DFT results

According to PET-MAD-S 1.6 (machine-learned potential), tetragonal InAgS2 has an elastic constant C44 of 13.48 GPa, a Poisson's ratio (Hill average) of 0.410, a longitudinal speed of sound in a polycrystal of 3.762 km/s, a transverse speed of sound in a polycrystal of 1.472 km/s and an elastic Debye temperature of 170.8 K. When InAgS2 (I-42d) is measured, the Debye temperature is 201 K (chalcopyrite).

At the vdW-DF2 level, a (10-10)-oriented hexagonal NiMn3 surface in P6_3/mmc (8.5 Å thin film) (remark: doubtful: it includes the strain energy of another functional's geometry) shows a surface energy of 2.11 J/m².

At the r²SCAN+SOC level, tetragonal ordered AuIn0.5Al0.5Te2 in I-42m shows an energy of formation of -0.30 eV per atom.

According to DFT (PBEsol), a (001)-oriented monoclinic WTi4 surface in P2_1/m (6.9 Å thin film) has a density of states within about 0.2 eV of the Fermi level of 1.685 states/eV per atom.

At the DFT (PBEsol) level, orthorhombic SnTiZr2O8 in C222 shows a theoretical band gap of 3.21 eV.

According to r2SCAN meta-GGA, the (010) surface of Au2SnBi2 in P21/m (6.5 Å film) has a surface energy of 0.39 J/m².

At the SevenNet-l3i5 (machine-learned potential) level, monoclinic ordered Rb0.2K0.8F in C2/m shows a lowest optical phonon at the zone centre (negative if imaginary) of 67.80 cm⁻¹.

According to r²SCAN+D3(BJ)-ATM, a neutral C-on-Si antisite (site 2 of 2) in NbSi4C5 in I-4m2 (50-atom cell, from the pure elements) (remark: doubtful: it includes the strain energy of another functional's geometry) has a defect formation energy of 3.54 eV.

At the mTASK level, a sheet of Hf2ZrS3Se3 in P31m (3 layers) shows a hole mass (harmonic mean over directions) of 0.260 m_e.

At the r2SCAN meta-GGA level, a (10-10)-oriented trigonal NbTa2 surface in P-3m1 (16.1 Å thin film) shows a mean distance to the nearest neighbour of 2.776 Å, a distance between the film's outermost nuclei of 14.47 Å and a shortest distance between two atoms of 2.682 Å.

According to r2SCAN meta-GGA, Pd replacing Pt in cubic Pt3Rh in Pm-3m (Pd doping level: 3.7%) has a lattice constant a of 3.905 Å, a mean distance from the doped site to its 12 nearest neighbours of 2.761 Å and a change in volume per atom of -0.114 %.

According to DFT-LDA, Sb replacing Sn (next to 6 S) in monoclinic PtSn3S7Se in Cm (1 out of 6) (remark: doubtful: it includes the strain energy of another functional's geometry) has a substitution energy of 1.07 eV.

According to LDA+SOC, a (10-10)-oriented trigonal In2Pd4Ti3 surface in P-3m1 (7.7 Å thin film) has a density of states within about 0.2 eV of the Fermi level of 0.962 states/eV per atom, a largest spin moment on one atom of 0.484 μB and a largest orbital moment on one atom, in size of 0.009 μB.

At the r²SCAN+rVV10 level, O replacing F (next to 1 Sc) in orthorhombic CoAg2ScF7 in Imma (1 out of 28) (remark: not the ground state) shows a net spin moment of the cell of 13 μB and a largest spin moment on one atom of 2.836 μB.

At the r2SCAN meta-GGA level, a neutral Ga vacancy (site 2 of 2) in GaAlBP3 in Cm (36-atom cell) shows a mean outward shift of the defect site's first shell of neighbours of -0.106 Å and a largest shift of a host atom of 0.241 Å.

According to HSE06 hybrid DFT, tetragonal Cd4Mg2YLa in P4/mmm has an energy of formation of -0.36 eV per atom.

According to r²SCAN+SOC, a (110)-oriented tetragonal Ru3Nb2Ti surface in P4/mmm (6.4 Å thin film) has a work function of 4.50 eV.

According to DFT (PBEsol), tetragonal AlNi2Hf2Sb in I-42d has an energy of formation of -0.67 eV per atom.

According to BEEF-vdW, a (100)-oriented tetragonal IrCs2ClBr5 surface in I4mm (3.7 Å thin film) has a work function of 5.95 eV.

According to r2SCAN meta-GGA, the neutral Ga vacancy (4-fold site) in tetragonal Ga5ZnO8 in I-4m2 (cell size N_atoms = 28) has a density of states within about 0.4 eV of the Fermi level of 0.302 states/eV per atom.

According to HSE06 hybrid DFT, a neutral Te-on-Se antisite in Ag2CdSiSeTe3 in Cm (32-atom cell) has a theoretical widest gap near the Fermi level of 1.092 eV and a theoretical gap between filled and empty levels of 1.092 eV.

At the r2SCAN meta-GGA level, orthorhombic Ti4PbCaBa2O12 in Fmm2 shows an energy of formation of -3.18 eV per atom.

According to HSE06 hybrid DFT, trigonal Sn2Au2LaBa in P-3m1 has a theoretical band gap of 0.00 eV.

According to TASK, W replacing Sn in 2H-SnS2 in P-3m1 (1 out of 9) has a theoretical widest gap near the Fermi level of 0.337 eV and a theoretical gap between filled and empty levels of 0.337 eV. Experimentally, undoped SnS2 (berndtite, P-3m1) has a band gap of 2.1 eV.